With DFT-r2SCAN, we obtain for Mg2FeRuO6 [R3, No. 146] a ΔHf of -1.99 eV atom⁻¹.
Calculations on Zn3Fe2Al4Te12 [I-42m, No. 121] with HSE06+D3 yield a calculated smallest direct band-gap energy Eg,dir of 1.29 eV, a calculated band gap including spin-orbit coupling of 1.14 eV, a crystal density of 5.40 g/cm^3 and an energy relative to competing phases of 75 meV atom⁻¹.